Computed values

formula & space group & system & method & remark & result \\
\hline
ordered AlP0.75As0.25 & Pmm2 & - & GFN1-xTB (tight binding) & - & B0 70 GPa \\
As3 Co4 La2 Sb1 & Amm2 & - & LDA & doubtful: it includes the strain energy of another functional's geometry & LaCo2As2–LaCo2Sb2 mixing energy (I4/mmm endmembers as reference) 9.159 meV per atom \\
ordered Hf0.5Zr0.5Li & P4mm & - & r2SCAN+SOC & - & volume per atom 21.6 Å^3/atom \\
Ir1 Ru2 Sc3 & P4/mmm & - & r2SCAN & - & phonon-limited basal-plane resistivity at room temperature 5.354 μΩ·cm; c-axis electron-phonon resistivity at room temperature 4.785 μΩ·cm; total EPC strength λ 0.222; mean free path of electrons at room temperature 18.31 nm \\
As1 B4 P3 & P6_3mc & - & r2SCAN+D3(BJ) & doubtful: it includes the strain energy of another functional's geometry & BP–BAs mixing energy (P63mc endmembers as reference) 6.179 meV per atom \\
antiferroelectric KCN & - & - & PBEsol & - & highest Γ-point phonon frequency of the simulation cell 2098 cm^-1 \\
ordered Sn0.375Si0.125Ge0.5 & Cm & +3% uniaxial strain along [001] & HSE06 & - & calculated bandgap energy 0.00 eV \\
Y2Mn3NiGe4 & C222 & - & PBEsol & - & ρ 7.189 g/cm3; avg. NN distance rNN 2.498 Å; lattice parameter along the a axis 5.545 Å; unit-cell parameter b 10.39 Å; unit cell dimension c 5.547 Å; average nearest-neighbor distance around Mn (CN = 4) 2.365 Å \\
Al1 As1 Ga2 N2 & Cm & - & r2SCAN & - & volume per atom 14.1 Å^3/atom \\
Cl2 H4 Lu1 S4 Y1 & Pm & - & r2SCAN & - & average high-frequency dielectric constant 3.962; polarization-averaged long-wavelength refractive index 1.991 \\
Co5 Si1 & Amm2 & - & PBEsol & doubtful: it relaxed to a cell whose proportions differ from the given one's by over 8% & volume per atom 10.3 Å^3/atom \\
Hf2 N2 Se1 & P6_3/mmc & - & HISS & - & calculated Eg^dir 3.293 eV \\
Au4 Ca1 Sr1 Y2 Zn4 & C2/m & -2.4% biaxial strain in the (001) plane & r2SCAN & - & total energy per atom referenced to zero strain 8.248 meV per atom; average in-plane stress (σxx + σyy)/2 (tensile > 0) -2.449 GPa \\
In1 Pt3 Sb1 & P-6m2 & - & vdW-DF3-opt1 & - & average DOS within approximately ±0.2 eV of the Fermi level 0.500 states/eV per atom \\
Al3 P4 Tl1 & P3m1 & - & LDA & - & directional harmonic mean hole mass ⟨1/mh*⟩⁻¹ 0.264 m0; Hill-averaged shear modulus GH 41.11 GPa; modulus of elasticity (Hill average) 105.3 GPa; elastic constant C11 139.7 GPa; elastic constant C12 55.50 GPa \\
P3 Pb1 Sb1 Sn2 Zn1 & P1 & +1% biaxial strain in the (100) plane & r2SCAN & - & volume per atom 27.6 Å^3/atom \\
BaMg2H6 & P4/mmm & - & PET-OMAD-S (machine-learned potential) & - & volume per atom 13.6 Å^3/atom \\
Mn1 Mo1 Ta8 & P-1 & - & PET-OMat-S (machine-learned potential) & - & enthalpy of formation -0.07 eV/atom \\
Mn2GaB6 & R-3m & - & PET-OMat-S (machine-learned potential) & - & enthalpy of formation 0.03 eV/atom \\
SrAuZnSi2 & I-4m2 & - & LDA & - & average DOS within approximately ±0.2 eV of the Fermi level 0.234 states/eV per atom \\
Ge2 S1 Se3 Sn2 & Pm & +3% biaxial strain in the (001) plane & r2SCANh+SOC & - & calculated bandgap energy 1.60 eV \\
Cu2InSbO6 & R3 & - & r2SCAN & - & volume per atom 11.2 Å^3/atom \\
Cl6 Ge1 Na2 Sn1 & R3 & on the lattice of Na2SnGeBr6 & HSE06 & doubtful: a control may not isolate what it is meant to, or may not be quite as described & calculated bandgap energy 5.18 eV \\
TaTiRu4Rh2 & P4/mmm & - & PET-OMat-S (machine-learned potential) & - & volume per atom 14.5 Å^3/atom \\
C4 Mo1 Ta2 W1 & Pmm2 & - & PBEsol & - & calculated bandgap energy 0.00 eV \\
Ge2 Si1 Sn1 Te8 & P-4 & - & PBEsol & - & enthalpy of formation 0.01 eV/atom \\
Cs1 Cu1 K4 O2 Se1 & P4/mmm & - & PBEsol & without LO-TO splitting & top zone-centre optical mode 630 cm^-1 \\
As1 Bi1 Ga1 In1 & P3m1 & on the lattice of InGaPBi & r2SCAN & without LO-TO splitting & top zone-centre optical mode 250 cm^-1 \\
Cu3 K1 O2 & P2 & - & N12 & - & volume per atom 16.0 Å^3/atom \\
Ca2 Cd1 Rh3 & R-3m & - & PBEsol & - & lowest zone-center optical phonon frequency (negative if imaginary) 67.67 cm^-1 \\
Ir5 Pt1 & Cmmm & - & PET-MAD-S 1.6 (machine-learned potential) & - & lowest zone-center optical phonon frequency (negative if imaginary) 99.03 cm^-1 \\
TiSn2S6 & P-31m & - & LDA & - & lowest zone-center optical phonon frequency (negative if imaginary) -55.47 cm^-1 \\